Calculated properties

formula & case & method & remark & Ru 3d5/2 binding energy (referenced to the Fermi level, calibrated to one measured line) [eV] & ΔBE(Ru 3d5/2) vs. the substrate peak [eV] & initial-state contribution to the substrate-referenced ruthenium 3d5/2 binding-energy shift [eV] & final-state contribution to the Ru 3d5/2 core-level shift relative to the substrate peak [eV] \\
\hline
Ru(0001)-(2×2) with 0.25 ML of O in hcp sites & surface Ru atom (bonded to H, O and 9 Ru; 1.1 Å below the adsorbate-free surface's top heavy atom; one of 3 alike) beside reacted HCl (split into Cl (on Ru) and H (on Ru)), adsorbed at an areal density of 0.99/nm² & r²SCAN ΔSCF on r²SCAN+rVV10 geometries & other products may be lower & 280.11 & 0.12 & 0.20 & -0.08 \\